First-principles data

With optB86b-vdW, we obtain for a neutral Te vacancy in Ir2AuTe4 (Fd-3m) (56-atom cell, from the pure elements) (remark: doubtful: it includes the strain energy of another functional's geometry) a ΔE_f of 2.93 eV.
Calculations on a neutral Ni-on-Ga antisite (site 2 of 2) in Ir4NiCuGa2 (P4/mmm) (32-atom cell, from the pure elements) with DFT-PBEsol yield a ΔE_f of 1.52 eV.
With PET-OMat-S (machine-learned potential), we obtain for the neutral point defect Pd_Ir in IrNi2PdSi2 (No. 99) (24-atom supercell, referenced to the pure elements) a ΔE_f of -0.53 eV.
Calculations on a neutral Cd vacancy (next to 4 Te) in Cd3ZnS2Te2 (Pmm2) (32-atom cell, from the pure elements) with DFT (LDA) (remark: doubtful: it includes the strain energy of another functional's geometry) yield a ΔE_f of 2.44 eV.
With DFT (r2SCAN), we obtain for a neutral Mg-on-Cu antisite in Ba4Mg2RhCu (P-6m2) (32-atom cell, from the pure elements) a ΔE_f of 0.50 eV.
Calculations on the neutral point defect V_O (next to 3 Y) in BaO4Y2 (No. 63) (28-atom supercell, referenced to the pure elements) with DFT (r2SCAN) yield a ΔE_f of 7.14 eV.
With PET-OMat-S (machine-learned potential), we obtain for the neutral point defect As_Ta in As3Ba2Ta (No. 63) (24-atom supercell, referenced to the pure elements) a ΔE_f of 2.40 eV.
With DFT-PBEsol, we obtain for the neutral point defect V_S in CuS4Sn2 (No. 227) (28-atom supercell, referenced to the pure elements) a ΔE_f of 1.07 eV.
Calculations on a neutral Pt vacancy (next to 3 La and 6 Sn) in LaPtSn (P31m) (27-atom cell, from the pure elements) with hybrid DFT (HSE06) (remark: doubtful: it includes the strain energy of another functional's geometry) yield a ΔE_f of 2.86 eV.
Calculations on a neutral Li interstitial in FrZnAs (P63/mmc) (24-atom cell, from the pure elements) with PET-MAD-S 1.6 (machine-learned potential) yield a ΔE_f of 1.16 eV.
With TM, we obtain for the neutral point defect V_S (site 3 of 3) in Mo2S3Te (No. 26) (24-atom supercell, referenced to the pure elements) (remark: doubtful: it includes the strain energy of another functional's geometry) a ΔE_f of 3.37 eV.
Calculations on a neutral Au vacancy in Ni2AuInSb (P3m1) (45-atom cell, from the pure elements) with DFT (LDA) (remark: doubtful: it includes the strain energy of another functional's geometry) yield a ΔE_f of 1.12 eV.
Calculations on a neutral Cs interstitial in Cs2Te3 (Immm) (35-atom cell, Cs-rich) with r2SCAN+rVV10 (remark: doubtful: it includes the strain energy of another functional's geometry) yield a ΔE_f of 0.14 eV.
Calculations on a neutral O vacancy (site 4 of 4) in KLa2TaO6 (C2/m) (40-atom cell, from the pure elements) with r2SCAN+D3(BJ) (remark: doubtful: it includes the strain energy of another functional's geometry) yield a ΔE_f of 6.54 eV.
Calculations on the neutral point defect V_Hf (site 2 of 3) in CHf3N2Nb (No. 44) (35-atom supercell, referenced to the pure elements) with PET-OMAD-S (machine-learned potential) yield a ΔE_f of 3.50 eV.
Calculations on the neutral point defect V_Cu (3-fold site) in Cu8O7 (No. 119) (in the copper-rich limit, using a cell of 30 atoms) with DFT (r2SCAN) yield a ΔE_f of 1.28 eV.
Calculations on the neutral point defect Bi_Fe in BiFeO4 (No. 65) (24-atom supercell, referenced to the pure elements) with DFT-PBEsol (remark: doubtful) yield a ΔE_f of 0.94 eV.
Calculations on a neutral P vacancy (next to 3 As, 3 Nb and 2 Ta) in Ta2Nb2As5P3 (Cm) (36-atom cell, from the pure elements) with MS0 (remark: doubtful: it includes the strain energy of another functional's geometry) yield a ΔE_f of 2.82 eV.
Calculations on a neutral Au vacancy (next to 3 Au, 3 Ge and 8 Sc) in Sc4Au3Ge (R-3m) (32-atom cell, from the pure elements) with DFT (r2SCAN) yield a ΔE_f of 1.62 eV.
With hybrid DFT (HSE06), we obtain for the neutral point defect V_Ba in Ag3BaTe3 (No. 148) (28-atom supercell, referenced to the pure elements) (remark: doubtful: it includes the strain energy of another functional's geometry) a ΔE_f of 5.41 eV.
With OFR2, we obtain for a neutral N interstitial in hP16-WB3 (P63/mmc) (48-atom cell, B-rich) (remark: doubtful: it includes the strain energy of another functional's geometry) a ΔE_f of 4.03 eV.
Calculations on the neutral point defect Ca_Sr in Ca3Mg4Sr (No. 123) (32-atom supercell, referenced to the pure elements) with DFT (r2SCAN) yield a ΔE_f of -0.07 eV.
Calculations on a neutral O vacancy (site 3 of 3) in Ni2P2O7 (C2/m) (33-atom cell, from the pure elements) with DFT (LDA) (remark: not the ground state; doubtful: it includes the strain energy of another functional's geometry) yield a ΔE_f of 4.28 eV.
Calculations on the neutral point defect V_Al (next to 9 Al and 3 Zn) in Al6Ga3Zn2 (No. 166) (44-atom supercell, referenced to the pure elements) with PET-OMAD-S (machine-learned potential) yield a ΔE_f of 0.57 eV.